Simulation summary

Al2CuIr (P63mc, #186) by DFT-PBEsol => a 4.151 angstrom, c lattice constant 7.738 angstrom, ρ 8.907 g/cm3, mean NN distance 2.495 angstrom, shortest Cu nearest-neighbour distance 2.549 angstrom, longest Cu–X distance (X = first-shell neighbor) 2.736 angstrom